DFT results

The (001) surface of Ge (P43212) (5.3 Å film, hydrogen-capped) was studied in GGA-PBE (remark: doubtful: it includes the strain energy of another functional's geometry), where its surface formation energy with respect to the bulk and H2 molecules equals 0.490 J/m².

Within GGA-PBE, the (110) surface of diamond cubic Si (Fd-3m) (7.7 Å film, hydrogen-capped) (remark: doubtful: it includes the strain energy of another functional's geometry) is found to have a surface formation energy with respect to the bulk and H2 molecules of 0.143 J/m².

bct C(101) surface (I4/mmm) (film thickness: 10.8 Å, termination: H) was studied in PET-MAD-S 1.6+D3(BJ) (machine-learned potential), where its surface formation energy with respect to the bulk and H2 molecules equals -0.398 J/m².

zinc-blende SiGe(110) surface (film thickness: 9.9 Å, termination: H) was studied in GGA-PBE, where its surface formation energy with respect to the bulk and H2 molecules equals 0.249 J/m².

Within GGA-PBEsol, wurtzite SiC(11-20) surface (film thickness: 6.2 Å, termination: H) is found to have a surface formation energy with respect to the bulk and H2 molecules of 0.015 J/m².

Within r²SCAN, orthorhombic GeSi3(110) surface (Pmn21) (film thickness: 10.4 Å, termination: H) (remark: doubtful: it includes the strain energy of another functional's geometry) is found to have a surface formation energy with respect to the bulk and H2 molecules of 0.294 J/m².